Calculated properties

r2SCAN+rVV10 run on pristine (010) facet of Pnma NiSi (smallest lattice constant b), surface Si atom (bonded to 4 Ni and Si, and to O of the adsorbate; 0.1 Å above the adsorbate-free surface's top heavy atom) beside intact adsorbed SOCl2, coverage 0.89 per nm² (remark: the thin slab distorts; the surface is metastable, as it has a lower form; at best metastable, as a reacted form is lower) finished: shortest Si–Ni bond = 2.27 angstrom, longest Si–Ni bond length = 2.41 angstrom, internuclear distance of the silicon-silicon bond = 2.48 angstrom, surface–adsorbate Si–O bond length = 1.74 angstrom
rev-vdW-DF2 run on SiI3CH3* → SiI2CH3* + I* on Si-terminated TiSi(210) (b < c < a) (remark: this method missed its lab check; the saddle is mainly another motion than the bond's breaking) finished: Ea,app (from the gas-phase reactant) = -1.96 eV
transition-state theory on HSE06-D3(BJ)//r2SCAN+rVV10 run on amorphous MoO3 with 4.1 OH per nm² (a model of molybdenum's native oxide), MoO2Cl2 adsorbed on a full inhibitor layer of 3-hexyne (bound by hexyne + H* → C6H11*; 2.7 per nm²), 1.46 nm² cell (remark: not checked against measurements; one patch of a glass that a learned potential made; with estimated vibrations) finished: kB T² d ln k_des/dT for molecular desorption at 400 °C = 0.67 eV, log10 of the rate coefficient for molecular desorption in s⁻¹ at 250 °C = 11.6, log10 of the rate coefficient for molecular desorption in s⁻¹ at 400 °C = 13.1
r2SCAN + Boltzmann transport with a constant mean free path run on MoZn7 (Fm-3m, #225), r2SCAN structure (remark: not checked against measurements) finished: transverse orbital magnetoresistance ratio averaged over three axes for field times mean free path of 100 T nm = 1.1 %, transverse orbital magnetoresistance ratio averaged over three axes for field times mean free path of 1000 T nm = 39 %, longitudinal orbital magnetoresistance Δρ/ρ at Bℓ = 100 T nm, averaged over three axes = 0.33 %, longitudinal orbital magnetoresistance Δρ/ρ at Bℓ = 1000 T nm, averaged over three axes = 7.3 %
r2SCAN+rVV10 run on antipolar orthorhombic (Pbca) HfO2 doped with 3.12 cat.% Mg, charge-compensated by oxygen vacancies on 1.56% of the O sites, clamped to the polar phase's (001) plane at -2% biaxial strain, in its own lowest orientation, one quasi-random Hf31MgO63 cell finished: mean Mg charge state from Bader partitioning, positive for electron loss = 1.77 e, mean Hf charge state from Bader partitioning, positive for electron loss = 2.73 e, mean O charge state from Bader partitioning, positive for electron loss = -1.37 e
PBEsol ΔSCF on r2SCAN+rVV10 geometries run on 4H-SiC(0001) with a monolayer of OH (one on each top Si site), Hf atom (bonded to 4 Br, and to 3 O of the surface) of intact adsorbed HfBr4, coverage 1.02 per nm² (remark: its lab check passed, but had no case like this; an idealized termination; its calibration, in a metal, may not carry over; less sure for a transition metal in a compound) finished: Hf 4f7/2 BE (vs. E_vac of the adsorbate-free surface, one-point calibration to experiment) = 21.39 eV
DD-RSH-CAM (Thomas-Fermi range) run on non-crystalline In-W oxide with In and W in a 5:1 molar ratio (remark: a learned potential made the glass; not checked against measurements; this method's gaps are too wide, to judge by measurements on In-Ga-Zn oxides; larger cells give narrower gaps) finished: theoretical bandgap with tail states included = 4.32 eV
PBEsol run on Ir (Fm-3m, #225), substitutional Pd on the Ir site at the 1/2⟨110⟩ 60° dislocation, Burgers vector 1/2⟨110⟩, line along ⟨110⟩, glide plane (111), one defect per 8.1 Å of line finished: nearest-neighbor distance of Pd at the dislocation core = 2.64 angstrom, Löwdin atomic charge of Pd at the dislocation core = 0.21 e, core-centre distance of the minimum-energy site = 4.2 angstrom, ΔV/V (Voronoi) of its most favorable site in the clean core = 8.2 %